Computed values

Q: What does r2SCAN+rVV10 give for the band of the O-H stretch of hydrogen-bonded OH bonded to two Al (the 3rd highest in wavenumber of 4 such; one mode per cell) at the reacting site after the step O-H* + (O)2HfCl2* → (O)3HfCl* + HCl (earlier: HfCl4 binds at O-H and loses Cl as HCl, then the grafted group loses Cl as HCl to another O-H) on hydroxylated α-Al$_2$O$_3$(0001) surface with 15.3 bridging OH groups per nm² (1.4 nm² surface cell) (remark: such values missed their lab check in r2SCAN+rVV10; the product may have lower forms; rough for a hydrogen-bonded group)?
A: The Morse-estimated fundamental ν$_{01}$ is 3517 1/cm.

Q: What does r2SCAN on r2SCAN+rVV10 geometries give for a C atom (bonded to 3 H and S; one of 2 alike) of intact adsorbed Me2S2 on pristine Cu(111) (coverage = 1.14/nm2) (remark: at best metastable, as a reacted form is lower)?
A: The ground-state QTAIM charge of C is -0.15 e, the net Bader charge of the core-ionized carbon atom, core-hole charge included is -1.15 e and the Bader electrons gained by the adsorbate upon core-hole creation (overestimates the charge transfer) is 0.65.

Q: What does LAK on r2SCAN geometries give for an O atom (bonded to 3 Ga at 1.84 to 1.98 Å) in a-InGaO (In:Ga = 1:5) (pristine, quenched model 7) (remark: such values missed their lab check; a learned potential made the glass)?
A: The electric quadrupole coupling constant C_Q of the O-17 nucleus is 4.74 MHz.

Q: What does r2SCAN+rVV10 give for the etch step *GaBr + HBr(g) → *GaBr-Br + H (on 1 P), where Br is shared with Ga (HBr splitting its H-Br bond; once the site has reacted with 1 HBr) on bare GaP(110) (1.25 nm² cell) (remark: the product is barely a minimum)?
A: The product-state length of the new Ga-Br bond is 2.53 Å.

Q: What does r2SCAN on HSE06 geometries give for the Mg$_\text{Hf}$-v$_\text{O}$ complex in HfO$_2$ (hafnium oxide) in #29 (charge -1, spin 1/2, on the O site with 3 Hf at a mean 2.10 Å, about C1 symmetry, nucleus: Hf with 6 O at 2.02 to 2.20 Å, with the most spin) (remark: hardly checked against measurements for such a metal; the electron may be partly the host's own; the orbital term is left out, and may be large; the isotropic part lacks core polarization)?
A: The ¹⁷⁷Hf isotropic hyperfine parameter a$_{iso}$ is 170 MHz and the ¹⁷⁷Hf anisotropic hyperfine parameter b (A∥ = a + 2b) is 9.09 MHz.

Task: estimate the DFT (PBEsol) result for the band of the twist of GeH2 bonded to Ge and Si (mixed with the wag of GeH2 bonded to Ge and Si; one mode per cell) at the reacting site after the step Ge2H6(g) → Ge2H5* + H* (at the two atoms of one dimer (bare Si and bare Si)) on otherwise H-covered Si(001)-2×1 (2.4 nm² cell) (remark: not checked against measurements; the product may have lower forms; rough, from few k-points).
Answer: infrared intensity per cell, sum of the two in-plane polarizations 41 km/mol

Task: estimate the DFT (r2SCAN) result for an O atom (bonded to 3 Ga; 3.94 Å from the defect) at an O vacancy holding two H (charge +2; as one H on metal and a hydroxyl; the missing O was bonded to 3 Ga; nearest metals Ga at 1.8 Å, Ga at 1.9 Å, Ga at 2.3 Å, Ga at 3.0 Å and Ga at 3.7 Å) in a-Ga$_2$O$_3$ (remark: not checked against measurements; a learned potential made the glass; without the cell's charged background, about 0.2 eV higher per unit of positive charge; with the core hole its sign may differ).
Answer: O 1s binding energy shift in the initial-state approximation, relative to the O mean in the pristine film 0.43 eV and initial-state ΔBE(O 1s) vs. the same atom without the defect 0.05 eV

Q: What does r2SCAN+rVV10 give for polar Pca2₁ ZrO$_2$ with cation-site fractions of 6.25% Mg and 12.5% Ta (unstressed, a single quasi-random Zr$_{26}$Ta$_4$Mg$_2$O$_{64}$ supercell, uniform P reversal in which polar and spacer layers trade places) (remark: not checked against measurements)?
A: The energy offset of the reversed-polarization state from the starting state, without dopant migration is 0.3 meV per formula unit and the P$_s$ along c (ΔP/2) is 52.3 μC/cm2.

Task: estimate the B3LYP-D4/C-PCM result for the third transition state in the aqueous cleavage of the B-N bond of B(NH2)2-NHB(NH2)2 (a cluster model of boron nitride) by acid hydrolysis with H3O⁺ (3 further explicit waters, etchant at 1 mol/L, associative path; at this point: H transfer).
Answer: boron–nitrogen separation along the bond to the leaving group 1.519 Å and magnitude of the imaginary wavenumber 1003 1/cm

Task: estimate the RPBE on r2SCAN geometries result for zirconium in place of an ruthenium atom in amorphous Ru$_{50}$Zr$_{50}$ (averaged over the different sites) (remark: not checked against measurements; a learned potential made the glass).
Answer: energy of substitution with Zr and Ru chemical potentials taken from the bulk elements 0.80 eV

Task: estimate the HSE06 on r2SCAN geometries result for an O atom (bonded to 2 In and 2 Ga; 2.88 Å from the defect) at an O vacancy with one H 2.9 Å away (charge -1; as H on metal; the missing O was bonded to 1 In, 1 Ga and 2 Zn; the metals nearest to the vacant site are Ga at 1.7 Å, In at 1.9 Å, Zn at 2.2 Å, Zn at 2.3 Å and In at 3.6 Å) in amorphous mixed oxide of indium, gallium and zinc in the atomic proportions 3:2:1 (remark: such values missed their lab check; a learned potential made the glass; it may ionize in a larger cell; metals trap two of the electrons, and in HSE06 such forms are almost never as stable as charge +1).
Answer: electric quadrupole coupling constant C_Q of the O-17 nucleus -3.44 MHz

Q: What does PBE0-D3(BJ)/SMD//B3LYP-D4 give for the aqueous oxidation of the Si-Si bond of SiH(OH)-Si on an edge of a ten-atom cage cut from silicon and capped with H, as on a (100) face (a cluster model of silicon) by peracetic acid with HF (3 further explicit waters, etchant at 1 mol/L, its parts already together, an alternative to the lowest path found, multistep oxidation) (remark: this method missed its lab check)?
A: The Gibbs free energy barrier at 25 °C (largest rise from the reactants or any preceding minimum) is 78.8 kJ mol⁻¹.

Task: estimate the DFT (r2SCAN) result for (110) cleavage through a layer of interstitial H in GaAs (gallium arsenide) in #216 (H sheet density 4.4/nm² (1 per primitive cell of the plane), electrically neutral cell, separated between planes spaced 2.00 Å, both halves ending in Ga and As, relaxed surface carrying H after separation).
Answer: partial charge on hydrogen from Bader analysis -0.32 e, d$_{min}$(H-Ga) 1.548 Å, z(H) − z(topmost host atom) 1.24 Å and H magnetic moment 0.00 Bohr magnetons

Q: What does DFT (PBEsol) give for Ta substituting for Co at the coincidence interface of Si-terminated CoSi2(111) with N-terminated WC-type TaN(0001) (one solute atom per 0.86 nm², matched at 7:12 surface cells, rotated by 10.9°, TaN strained by -2.2% and -2.2%) (remark: not checked against measurements; an idealized interface, with no sites tried inside the TaN; may depend strongly on the coverage; a lower structure may exist; the clean interface may be only metastable; the solute relaxes over 1 Å off that site)?
A: The segregation energy from its most stable form, off the lattice sites beside an empty Co site, in bulk CoSi2 (negative if bound) (most stable site) is -3.18 eV.

Q: What does HSE06 on r2SCAN+rVV10 geometries give for praseodymium-doped o-HfO$_2$ (Pbcn), dopant content 12.5% of cation sites, compensating oxygen-vacancy content 3.12% of oxygen sites (zero pressure, one Hf$_{28}$Pr$_4$O$_{62}$ SQS) (remark: not checked against measurements; the polar phase is strongly distorted; 4f levels left out)?
A: The ΔE$_{HOMO}$ relative to the polar Pca2_1 phase, aligned at the anions is -0.25 eV and the conduction band minimum relative to that of the polar Pca21 phase (aligned at the anions) is -0.63 eV.

Q: What does hybrid DFT (HSE06) give for N on O's site with added F near the interface of amorphous SiO2 on amorphous InGaZnO4 (6.5 Å into the amorphous InGaZnO4 from interface 1) (remark: one site in one model)?
A: The net magnetic moment (spin only) in charge state +6 is 0.00 Bohr magnetons.